compound & space group & system & functional & remark & result \\
\hline
triclinic Cd7Mg16Bi2Te23(100) surface & No. 1 & - & r²SCAN & - & surface energy γ 0.3 J/m2 \\
inverse trirutile MoCr2O6 & - & - & r²SCAN+U & - & overpotential for the oxygen evolution reaction (OER) 0.35 V; ΔG_O* − ΔG_OH* 1.32 eV; OH adsorption free energy 1.10 eV; absolute deviation of ΔG_O − ΔG_OH from 1.6 eV 0.28 eV \\
NaCuAl2S4 & Pc & - & r²SCAN & - & CB to CB+1 separation ΔE at the CBM k-point 0.86 eV; minimum splitting between the top two valence bands near the VBM 0.00 eV; hole effective mass in the lightest direction 4.22 m_0; highest hole effective mass in any crystal direction 19.76 m_0; energy separation between the VBM and the opposite-spin valence band edge 0.00 eV; energy separation between the highest and second-highest valence bands at the VBM k-point 0.16 eV \\
tetragonal Y4Na5Si4O17 & No. 82 & - & r²SCAN & the magnetic order is undecided & largest local moment 0.81 μ_B; μ_0M 0.03 T; energy advantage of parallel spin alignment over the best alternative arrangement -1 meV per magnetic atom \\
orthorhombic Ti2ZrO6 & No. 36 & - & r²SCAN & - & modulus of rigidity 41 GPa; elastic modulus (E) 112 GPa \\
L10 CoPt & P4/mmm & neutral Co vacancy & r²SCAN & - & total magnetic moment change ΔM upon vacancy formation -1.92 μ_B \\
hexagonal InBO3 & No. 190 & - & G₀W₀@r²SCAN (with r²SCAN's spin-orbit coupling added) & - & calculated smallest direct gap from G0W0 with spin-orbit coupling 4.76 eV; calculated direct QP gap minus fundamental QP gap (G_0W_0, SOC included) 0.25 eV \\
orthorhombic IrPd2SiTe2 & No. 62 & - & r²SCAN & - & bulk elastic modulus 117 GPa \\